Computed values

| Crystal | Symmetry | Functional | Calculated E_gap [eV] |
|---|---|---|---|
| ordered Hf0.5Zr0.5O2 | No. 59 | HSE06@PBE | 6.2 |